{"formula": "monoclinic HfO2", "sg": "P21/c", "case": "interstitial O, net spin 0 μB at charge +2 and 1 μB at charge +1", "xc": "r2SCAN meta-GGA", "remark": "one charge would lose its carrier to a band; the host also self-traps holes; such barriers missed their lab check, and real ones can be far lower", "classical hole capture barrier at charge +1 from the configuration coordinate diagram [eV]": 0.37}
{"formula": "β-trisilicon tetranitride", "case": "titanium interstitial defect, net magnetization 1 μB (q = -1), 0 μB (q = -2)", "xc": "r2SCAN meta-GGA", "remark": "one charge is never the lowest (negative U); such barriers missed their lab check, and real ones can be far lower", "height of the crossing point above the initial-state minimum in the configuration coordinate diagram, electron capture at q = -1 [eV]": 0.00, "Marcus barrier height for electron trapping at the defect with charge -1 [eV]": 0.00, "non-radiative hole-capture barrier by Marcus theory, starting from charge state -2 [eV]": 1.93}
{"formula": "diamond cubic Si", "sg": "Fd-3m", "case": "Ag on Si's site next to interstitial H, net spin 1 μB at charge -1 and 0 μB at charge -2", "xc": "HISS", "remark": "this level is far from its measurements; such barriers missed their lab check, and real ones can be far lower", "height of the crossing point above the initial-state minimum in the configuration coordinate diagram, electron capture at q = -1 [eV]": 0.01, "Marcus barrier height for electron trapping at the defect with charge -1 [eV]": 0.02}